First-principles data

Task: estimate the PET-OMAD-S (machine-learned potential) result for Cu4Zn2Si2Te7Se (P1).
Answer: formation energy -0.15 eV/atom

Task: estimate the LDA result for SnPbSSe (R3m, No. 160) (remark: doubtful: it includes the strain energy of another functional's geometry).
Answer: formation energy -0.58 eV/atom

Q: What does LDA give for silver(II) fluoride (AgF₂) (I4/mcm, No. 140) (remark: doubtful: it includes the strain energy of another functional's geometry)?
A: The formation energy is -1.22 eV/atom.
Experiment gives AgF2 (Pbca) a formation enthalpy of -370 kJ/mol, or -1.28 eV/atom (298 K).

Q: What does MACE-MPA-0 (machine-learned potential) give for 1T-chromium ditelluride (remark: doubtful: it includes the strain energy of another functional's geometry)?
A: The formation energy is -0.21 eV/atom.

Task: estimate the r²SCAN result for WTi₆O₁₂ (R3̄, No. 148).
Answer: formation energy -2.99 eV/atom

Q: What does vdW-DF3-opt2 give for GeSeTe (Pmm2, No. 25) (remark: doubtful: it includes the strain energy of another functional's geometry)?
A: The formation energy is -0.05 eV/atom.

Q: What does r²SCAN give for Cu₂BaP₂ (P4/nmm, No. 129)?
A: The formation energy is -0.58 eV/atom.

Q: What does rVV10 give for a free-standing 2D crystal of Sn₂SSe₃ (Cm, No. 8) (1 layer)?
A: The formation energy is -0.24 eV/atom.

Task: estimate the SevenNet-0 (machine-learned potential) result for CuMn₅Ge₂ (Amm2, No. 38) (remark: doubtful: it relaxed to a cell whose proportions differ from the given one's by over 8%).
Answer: formation energy 0.02 eV/atom

Q: What does PBEsol give for CoNi2Sn4 (C2/m)?
A: The formation energy is -0.23 eV/atom.

Q: What does r²SCAN give for Ba2IrO3 (Immm)?
A: The formation energy is -2.12 eV/atom.

Task: estimate the r²SCAN result for Bi₄S₂TeSeCl₄ (Cm, No. 8) (remark: doubtful: it includes the strain energy of another functional's geometry).
Answer: formation energy -0.73 eV/atom